Simulation summary

According to ωB97M(2) with measured sublimation enthalpies, the reaction MoOCl4(g) + 2 H2O(g) → Mo(s) + 3/2 O2(g) + 4 HCl(g) (remark: the same calculation in ωB97M-V missed its lab check) has a reaction enthalpy at 298 K of 6.97 eV.
According to CCSD(T) with measured sublimation enthalpies, the reaction Ru(CH2CHCHCH2)(CO)3(g) + H2(g) → Ru(s) + 2 C2H4(g) + 3 CO(g) has a reaction enthalpy at 298 K of 1.69 eV.